triclinic Cu5GePt4 (#2), (001)-oriented surface, 11.5 Å film by hybrid DFT (HSE06) => E_vac − E_F 4.90 eV
hexagonal MgSnZr6 (#187), Ta replacing Zr (site 1 of 2), 1 in 18 by hybrid DFT (HSE06) => DOS near E_F (about ±0.4 eV) 0.502 states/eV per atom
rhombohedral CuLa2NiO6 (#148) by DFT (LDA) (remark: doubtful: it includes the strain energy of another functional's geometry) => formation enthalpy -2.40 eV atom⁻¹
FeZn2 (Cmcm), (001) surface, 4.2 Å film by HISS => spin polarization ratio near the Fermi energy 34.05 %, max. atomic spin moment m_s 3.251 μB
Zr3NbN3 (Cmcm), (010) surface, 9.0 Å film by DFT (r2SCAN) => average nearest-neighbor distance 2.175 Å, extent of the slab's atomic coordinates along the surface normal 7.203 Å, smallest interatomic separation 2.027 Å
orthorhombic CrPd6Zn (#47) by BEEF-vdW => DOS near E_F (about ±0.4 eV) 0.951 states/eV per atom, max. atomic spin moment m_s 2.944 μB
Hf6RuIn2 (P-62m), neutral Ru-on-Hf antisite (13-fold site), 27-atom cell by HISS => DOS near E_F (about ±0.4 eV) 0.592 states/eV per atom
monoclinic ordered Hg0.4Zn0.6Se0.6Te0.4 (#8) by hybrid DFT (HSE06) => mean atomic volume 27.8 Å^3/atom
monoclinic PtS6Sn2 (#12), 2D sheet, 1 layer by r2SCAN+D3(BJ) => formation enthalpy -0.50 eV atom⁻¹
MgCd5Se6 (R3), Te substituting for Se (site 2 of 4), 1 in 12 by PET-OMat-S (machine-learned potential) => energy of substitution 0.45 eV
monoclinic S4Se2SnW2 (#8) by HSE06@PBE => computed E_g 0.81 eV
Ruddlesden–Popper NaO4PrTi by r2SCAN+SOC => DOS near E_F (about ±0.4 eV) 0.406 states/eV per atom, max. atomic spin moment m_s 1.829 μB, maximum magnitude of the site-projected orbital moment 0.686 μB
SbScSeTe2, 2D sheet by DFT (r2SCAN) => ionization energy 5.47 eV
Y3AgCu2 (P4/mmm), (110) surface, 7.4 Å film by DFT (r2SCAN) => DOS near E_F (about ±0.2 eV) 0.832 states/eV per atom
orthorhombic O7SV4 (#44), middle pair by DFT (r2SCAN) => DOS near E_F (about ±0.4 eV) 0.230 states/eV per atom, spin polarization ratio near the Fermi energy 98.88 %, total spin magnetic moment of the cell 8 μB, max. atomic spin moment m_s 1.176 μB, pair binding energy (negative = bound) -0.664 eV
triclinic HKTe (#1) by DFT (PBEsol) (remark: doubtful: the k-mesh, or the interpolation on it, may be too coarse) => lattice constant c 6.269 Å
rhombohedral Ag5Cu3 (#166) by PET-OMat-S (machine-learned potential) => formation enthalpy 0.11 eV atom⁻¹
monoclinic Br6CuMn (#12) by hybrid DFT (HSE06) (remark: doubtful) => max. atomic spin moment m_s 3.650 μB
trigonal ordered Mg1.5Zn0.5IrSi (#156) by DFT (r2SCAN) => a 4.132 Å, lattice constant c 8.671 Å
monoclinic CaCuLaTe3 (#11), (010)-oriented surface, 6.4 Å film by DFT (r2SCAN) => electron affinity χ 3.50 eV
tetragonal Ba5BiSn2 (#140), neutral vacancy on the Bi sublattice, 32-atom cell by optPBE-vdW => DOS near E_F (about ±0.4 eV) 0.656 states/eV per atom
pseudobrookite-type O5Sc2Ti, (001)-oriented surface, 5.0 Å film by DFT (PBEsol) => electron affinity χ 1.82 eV
hexagonal AgF2Na (#194), neutral vacancy on the F sublattice, 32-atom cell, from the pure elements by hybrid DFT (HSE06) (remark: doubtful: it includes the strain energy of another functional's geometry) => E_form 4.28 eV
monoclinic Au3Ca2Pd2 (#12), (001)-oriented surface, 12.8 Å film by r2SCAN+SOC => E_vac − E_F 4.46 eV
rhombohedral OY3Zr (#166), W replacing Zr, 1 in 7 by hybrid DFT (HSE06) (remark: doubtful: it includes the strain energy of another functional's geometry) => energy of substitution 1.35 eV
monoclinic BiSbSe5Sn2 (#8) by DFT (PBEsol) => formation enthalpy -0.34 eV atom⁻¹
tetragonal ordered Bi3O4I0.5Cl0.5 (#139) by MACE-MPA-0 (machine-learned potential) => mean atomic volume 19.2 Å^3/atom
orthorhombic AsCrTe (#29) by PET-OMat-S (machine-learned potential) => mean atomic volume 21.9 Å^3/atom
tetragonal MoSi (#129), neutral Si-on-Mo antisite, 32-atom cell by r2SCAN+SOC => DOS near E_F (about ±0.4 eV) 0.345 states/eV per atom
rhombohedral CoNi2Pd (#160) by PET-OMat-S (machine-learned potential) => formation enthalpy 0.05 eV atom⁻¹
hexagonal Pt3Sn (#194), (0001)-oriented surface, 6.9 Å film by vdW-DF2 => E_vac − E_F 5.23 eV
LiI (Fm-3m) by HSE12s => computed largest gap near E_F 5.245 eV, computed E_LUMO − E_HOMO 5.245 eV [lab value: band gap 6.1 eV (rock salt, mostly low-temperature values)]